DFT results

| Compound | System | Method | Remark | Quadrupole coupling C_Q of ¹⁷O [MHz] |
|---|---|---|---|---|
| melt-quenched amorphous InGaZnO₄ (quench rate 3 K/ps) | O atom (bonded to 1 In, 1 Ga and 1 Zn; 3.28 Å from the defect) at an O vacancy holding one H (charge +1; as H on metal; the missing O was bonded to 2 In, 1 Ga and 1 Zn; nearest metals In at 2.1 Å, Zn at 2.2 Å, Ga at 2.2 Å, In at 2.8 Å and Ga at 3.3 Å) | LAK on r2SCAN geometries | such values missed their lab check; a learned potential made the glass; includes a lasting rearrangement of the glass | 4.40 |